DFT results

| formula | space group | system | theory | remark | mean strain normal to the load axis [%] |
|---|---|---|---|---|---|
| Dy2CuGa | P4/mmm | -0.75% uniaxial strain along [001] | PBEsol | not the ground state | 0.281 |